{"formula": "Ge(100)-p(2×2) (clean, buckled dimers)", "case": "C atom (bonded to 3 C) of intact adsorbed Pt(MeCp)Me3, coverage 0.78 per nm²", "xc": "r2SCAN ΔSCF on r2SCAN+rVV10 geometries", "remark": "not checked against measurements; partly dissociated, with a bond stretched by over 18%; at best metastable, as a reacted form is lower", "initial-state part of the C 1s shift (relative to C bonded to 3 C and Pt in gaseous Pt(MeCp)Me3) [eV]": 0.43}